At the HSE06 level, Mn-site Ta (Ta_Mn) in CuAu-I-type PtMn (1 in 16) shows a spin polarisation near the Fermi level of -8.15 %, a net spin moment of the cell of 4.97 μB and a largest spin moment on one atom of 4.299 μB.
At the LDA level, monoclinic MnAu₂Ag₆ [No. 12] (remark: doubtful) shows a spin polarisation near the Fermi level of -22.17 %.